Crystal  Theory  Remark  Result
reaction Mo(OH)* + H* → Mo* + H2O* on Si-terminated hexagonal MoSi2(10-11)  harmonic transition-state theory on r2SCAN+rVV10//rev-vdW-DF2  the same calculation in rev-vdW-DF2 missed its lab check on barriers; the saddle is only one stage's, and another may be higher; DFT didn't follow the whole path  log10 of the forward rate constant in s⁻¹ (200 °C, per site at unit coverages) -8.6; log10 of the forward rate constant in s⁻¹ (300 °C, per site at unit coverages) -5.0; log10 of the forward rate constant in s⁻¹ (400 °C, per site at unit coverages) -2.4; log10 of the backward rate constant in s⁻¹ (300 °C, per site at unit coverages) 12.1
surface reaction Mo(HN(CH$_3$)$_2$)(NH)(ads) → Mo(NH)(ads) + HN(CH$_3$)$_2$(ads) on Mo/N-terminated β-Mo$_2$N(001)  harmonic transition-state theory on optB88-vdW//rev-vdW-DF2  the same calculation in rev-vdW-DF2 missed its lab check on barriers  log10 of the forward rate constant in s⁻¹ (200 °C) 0.6; log10 of the forward rate constant in s⁻¹ (300 °C) 2.8; log10 of the forward rate constant in s⁻¹ (400 °C) 4.3